According to DFT (r2SCAN), copper (Fm-3m, #225) (under uniaxial tension along [211], all other stress components relaxed) has a small-strain Young's modulus of 159 GPa.
According to DFT (r2SCAN), titanium monoaluminide (P4/mmm, #123) (L1₀ structure, [110] tensile loading, all other stress components relaxed) has a small-strain Young's modulus of 169 GPa.